compound & space group & case & method & net magnetic moment [μB/atom] \\
\hline
iron nickel mercury nitride (FeNi$_2$HgN) & P4/mmm & using the FeNi$_2$ZnN cell parameters & r²SCAN & 0.5 \\
gadolinium copper manganese germanide (GdCuMnGe$_2$) & I$\bar{4}$m2 & ε$_{biax}$ = -1.2% in the (100) plane & r²SCAN & 2.2 \\
LiPr$_2$S$_3$H & Immm & - & PBEsol & 0.6 \\
indium iron fluoride (InFeF$_6$) & P$\bar{1}$ & - & PBEsol0 & 0.0 \\
manganese gallium oxide (MnGaO$_3$) & P6$_3$/mmc & using the NiGaO$_3$ cell parameters & LDA & 0.8 \\
praseodymium scandium silicide (PrScSi) & I4/mmm & - & HSE06 & 1.0 \\
barium chromium fluoride (BaCrF$_6$) & R$\bar{3}$m & - & r²SCAN & 0.2 \\
V3GaO8 & Cm & -3.6% uniaxial strain along [010] & mBEEF & 0.2 \\
Mn2Ge & P63/mmc & - & HSE12 & 2.9 \\
barium nickel oxide (Ba$_3$NiO$_4$) & R$\bar{3}$c & uniaxial strain ε = +2.4% along [11$\bar{2}$0] & r²SCAN & 0.2 \\
Ca2FeAgO6 & R-3 & on the lattice of Sr2FeAgO6 & PBEsol & 0.3 \\
indium manganese gallium fluoride (InMnGaF$_6$) & P312 & ε$_{biax}$ = -3% in the (0001) plane & PBEsol & 0.6 \\